DFT results

At the r2SCAN + spin-orbit coupling level, YAgGe2S6 in C2/c shows a valence spin splitting of 0.00 meV, a valence spin splitting coefficient α of 0.00 eV Å, a conduction spin splitting of 0.00 meV and a conduction spin splitting coefficient α of 0.00 eV Å.
According to r2SCAN+U, Mg14AlCrO16 in Pmmm has an electrons per atom (filled shells, Al 3p) of 0.7, a band centre from the valence band top (filled shells, Al 3p) of -9.16 eV, an electrons per atom (filled shells, Cr 3d) of 5.0, a band centre from the valence band top (filled shells, Cr 3d) of -2.05 eV, an electrons per atom (filled shells, O 2p) of 5.5 and a band centre from the valence band top (filled shells, O 2p) of -7.32 eV.
According to DFT (r2SCAN), ScZrFeNi in P4mm has a reflectance (450 nm) of 47 %, a reflectance (550 nm) of 47 %, a reflectance (633 nm) of 51 % and a reflectance (650 nm) of 52 %.
According to DFT (r2SCAN), TiNbSnB in P-6m2 has a permittivity at 633 nm (ε1) of 11 and a permittivity at 633 nm (ε2) of 19.